formula	symmetry	case	method	remark	result
ThTe3 (thorium tritelluride)	P2_1/m, monoclinic	-	r²SCAN with spin–orbit coupling	The undoped crystal's own electrons and holes change the coefficient by 10 μV/K or more up to 10¹⁹ per cm³ at 600 K and up to 10²⁰ at 900 K, and the second set's often at heavier doping and lower temperature too. Those values, of which some even have their sign reversed, hang on the gap, and on giving electrons and holes the same relaxation time. r2SCAN usually makes a gap too narrow. HSE06 gives these bands a gap of 0.76 eV	Seebeck coefficient α at 300 K without doping -451 uV/K; Seebeck coefficient α at 600 K without doping -378 uV/K; Seebeck coefficient α at 900 K without doping -324 uV/K
ordered Hg0.25Cd0.75S	Pmn2_1, orthorhombic	-	r²SCAN+rVV10	without LO-TO splitting	highest-frequency Γ mode without LO–TO splitting 299 1/cm
NiTeO4	P2_1/c, monoclinic	-	r²SCAN+U	-	specific heat capacity at constant volume cV (T = 298 K) 0.437 J g⁻¹ K⁻¹
BaCa(CO3)2	P321	electrons	HSE06 with spin–orbit coupling	-	S (600 K, doping 1e+18 cm⁻³) -584 uV/K; S (600 K, doping 1e+19 cm⁻³) -387 uV/K; S (600 K, doping 1e+20 cm⁻³) -198 uV/K; S (600 K, doping 1e+21 cm⁻³) -50 uV/K
ZnAl4As4Se	R3m, rhombohedral	-	DFT (r2SCAN)	signs depend on the cell's orientation	r33 (electronic contribution) -2.07 pm/V; r22 (electronic contribution) 1.38 pm/V; r51 (electronic contribution) 1.07 pm/V; r13 (electronic contribution) 1.08 pm/V
CaNi2Si2	I4/mmm	-	DFT (r2SCAN)	-	plasma energy ħω_p 5.5 eV; ⟨v_F²⟩^(1/2) 0.57 ×10⁶ m/s; total DOS at the Fermi level (both spins) 0.54 per eV per atom; electron-phonon interaction constant λel-ph 0.34; transport electron-phonon coupling constant 0.37; phonon energy ħω where cumulative λtr(ω) reaches λtr/2 18 meV
MnTiVSe4	Cm	at 300 K	DFT (r2SCAN)	-	phononic part of the thermal conductivity for heat flow along the crystallographic a axis 2.2 W/(m K); LTC along the b-axis 4.0 W/(m K); phonon thermal conductivity parallel to c 2.9 W/(m K)
K2Ca(CO3)2	R-3m, rhombohedral	-	DFT (r2SCAN)	-	high-frequency edge of the phonon DOS 1558 1/cm; maximum longitudinal phonon frequency at the Gamma point 1558 1/cm; mean phonon frequency 488 1/cm; equivalent Debye temperature for the first phonon frequency moment 936 K; maximum phonon gap 319 1/cm; ZPE 90.7 meV per atom